{"formula": "KNbN2", "sg": "C2/c", "xc": "r2SCAN+rVV10", "shear modulus [GPa]": 14, "Young's modulus [GPa]": 38}
{"formula": "BaSr2AgCdS3F3", "sg": "P-4m2", "xc": "r2SCAN", "shear modulus [GPa]": 30, "Young's modulus [GPa]": 76}
{"formula": "Ca3C16Br2", "sg": "R-3m", "xc": "r2SCAN+rVV10", "shear modulus [GPa]": 79, "Young's modulus [GPa]": 193}
{"formula": "Mg9In2N8", "sg": "C2", "xc": "r2SCAN", "shear modulus [GPa]": 67, "Young's modulus [GPa]": 167}
{"formula": "AlAmN2", "sg": "Fdd2", "xc": "r2SCAN", "shear modulus [GPa]": 47, "Young's modulus [GPa]": 126}
{"formula": "Hg3Zn3Se4S2", "sg": "I-42d", "xc": "r2SCAN", "shear modulus [GPa]": 22, "Young's modulus [GPa]": 58}
{"formula": "MgTiN2", "sg": "Fdd2", "xc": "r2SCAN", "shear modulus [GPa]": 128, "Young's modulus [GPa]": 307}
{"formula": "W2MoGa", "sg": "P4/nmm", "xc": "r2SCAN", "shear modulus [GPa]": 110, "Young's modulus [GPa]": 287}
{"formula": "Al2PI3", "sg": "I-42d", "xc": "r2SCAN", "shear modulus [GPa]": 15, "Young's modulus [GPa]": 36}
{"formula": "Sr3InN3", "sg": "P6_3/m", "xc": "r2SCAN", "shear modulus [GPa]": 42, "Young's modulus [GPa]": 105}
{"formula": "K16Zn8OTe15", "sg": "Pmn2_1", "xc": "r2SCAN+rVV10", "shear modulus [GPa]": 8, "Young's modulus [GPa]": 21}
{"formula": "RhBi2", "sg": "P-1", "xc": "r2SCAN+rVV10", "shear modulus [GPa]": 20, "Young's modulus [GPa]": 52}